An H atom (of a hydroxyl; nearest O at 0.967 and 2.44 Å; its O has Zn at 1.98 Å (which has 5 O), Zn at 2.14 Å (5 O), In at 2.36 Å (6 O)) at interstitial H (charge -1; as a hydroxyl; nearest metals Zn at 2.5 Å, Zn at 2.5 Å, Ga at 2.7 Å, In at 2.9 Å and Ga at 3.0 Å) in am-InGaZnO$_4$ was studied in r2SCAN (remark: such values missed their lab check, which had only other elements; a learned potential made the glass; it may ionize in a larger cell; metals trap two of the electrons, and in HSE06 such forms are almost never as stable as charge +1), where its quadrupole coupling C_Q of ²H equals 0.301 MHz and its field-gradient asymmetry η equals 0.03.